Computed values

YScCuGa (F-43m) / r²SCAN / Y 4d contribution to N(EF) in states per eV per Y atom: 0.79 / Sc 3d contribution to N(EF) in states per eV per Sc atom: 1.02 / Cu 3d contribution to N(EF) in states per eV per Cu atom: 0.12 / Ga 4s contribution to N(EF) in states per eV per Ga atom: 0.016 / Ga 4p contribution to N(EF) in states per eV per Ga atom: 0.14
ErFe5P3 (Pnma) / r²SCAN / Er 5d contribution to N(EF) in states per eV per Er atom: 0.28 / Fe 3d contribution to N(EF) in states per eV per Fe atom: 0.63 / P 3p contribution to N(EF) in states per eV per P atom: 0.14
C2 Ge1 S1 V4 (P-6m2, #187) / r²SCAN / V 3d contribution to N(EF) in states per eV per V atom: 1.16 / Ge 4s contribution to N(EF) in states per eV per Ge atom: 0.038 / Ge 4p contribution to N(EF) in states per eV per Ge atom: 0.26 / C 2p contribution to N(EF) in states per eV per C atom: 0.078 / S 3p contribution to N(EF) in states per eV per S atom: 0.098
Ga4 Ir2 Y1 Zr1 (Amm2, #38) / r²SCAN / Y 4d contribution to N(EF) in states per eV per Y atom: 0.67 / Zr 4d contribution to N(EF) in states per eV per Zr atom: 1.03 / Ir 5d contribution to N(EF) in states per eV per Ir atom: 0.53 / Ga 4s contribution to N(EF) in states per eV per Ga atom: 0.031 / Ga 4p contribution to N(EF) in states per eV per Ga atom: 0.32